Relaxed structures from a DFT study of the gas-phase ligand exchange IrCl3 + AlH(CH3)2 → IrHCl2 + Al(CH3)2Cl

They can include metastable forms and fragments. Learned potentials proposed many of the starting structures.

The products' complex (1 Al, 2 C, 3 Cl, 7 H and 1 Ir atoms, triplet), relaxed in ωB97X-D3(BJ):
14
pbc="F F F"
Ir 0.33 1.934 0.484
Cl -0.112 3.818 1.624
Cl -1.533 1.306 -1.257
Cl -1.191 0.417 2.042
Al -0.78 -0.292 0.039
C 1.409 0.132 0.023
H 1.209 -0.896 0.403
H 2.3 0.416 0.609
H 1.729 0.039 -1.026
C -1.1 -2.107 -0.516
H -0.626 -2.316 -1.49
H -2.181 -2.29 -0.631
H -0.713 -2.836 0.214
H 1.259 2.675 -0.519

The reactants' complex (1 Al, 2 C, 3 Cl, 7 H and 1 Ir atoms, triplet), relaxed in ωB97X-D3(BJ):
14
pbc="F F F"
Ir 0.655 -1.051 -1.164
Cl 2.035 0.044 -2.571
Cl -1.234 -0.037 -2.125
Cl 2.274 -2.32 -0.322
Al -1.086 0.659 0.036
C -0.391 -1.473 0.618
H -1.402 -1.126 0.928
H 0.27 -1.446 1.493
H -0.603 -2.532 0.377
C 0.296 1.944 0.473
H 0.99 1.53 1.224
H 0.9 2.199 -0.412
H -0.13 2.874 0.885
H -2.575 0.733 0.558
